transition-state theory on HSE06-D3(BJ)//r2SCAN+rVV10 with a ωB97M-V cluster correction run on otherwise H-covered Si(110), reaction GeH3CH3(g) → GeH2CH3* + H* (dissociative adsorption) at two bonded surface atoms (bare Si and bare Si), 1.25 nm² cell (remark: r2SCAN+rVV10 missed its lab check on barriers) finished: log₁₀ of the rate of crossing the barrier from the gas, per free site, in s⁻¹, at p = 1 Torr and T = 400 °C = 1.6, log₁₀ of the rate of crossing the barrier from the gas, per free site, in s⁻¹, at p = 1 Torr and T = 600 °C = 1.7, log₁₀ of the rate of crossing the barrier from the gas, per free site, in s⁻¹, at p = 1 Torr and T = 800 °C = 1.7, log₁₀ of the rate of crossing the barrier from the gas, per free site, in s⁻¹, at p = 1 Torr and T = 1000 °C = 1.8, lg(k/s⁻¹), adsorbed state → TS, at 400 °C = 8.7, lg(k/s⁻¹), adsorbed state → TS, at 600 °C = 9.5
transition-state theory on rev-vdW-DF2//r2SCAN+rVV10 run on amorphous SiO2 film surface carrying 4.1 fluorine atoms per nm², ligand transfer F* + SiCl2(CH3)2 → Cl* + SiFCl(CH3)2, which hands Cl to a top Si atom (originally bonded to 3 O and 1 F), 1.45 nm² slab cell (remark: r2SCAN+rVV10 missed its lab check on barriers; one patch of a glass that a learned potential made) finished: log10 of the rate per vacant site in s⁻¹ for barrier crossing from the gas phase, 1 Torr and 150 °C = -16.5, log10 of the rate per vacant site in s⁻¹ for barrier crossing from the gas phase, 1 Torr and 250 °C = -13.3, log10 of the rate per vacant site in s⁻¹ for barrier crossing from the gas phase, 1 Torr and 350 °C = -11.1, log10 of the rate coefficient in s⁻¹ for crossing the activation barrier from the adsorbed state, 150 °C = -9.6, log10 of the rate coefficient in s⁻¹ for crossing the activation barrier from the adsorbed state, 250 °C = -5.5, log10 of the rate coefficient in s⁻¹ for crossing the activation barrier from the adsorbed state, 350 °C = -2.8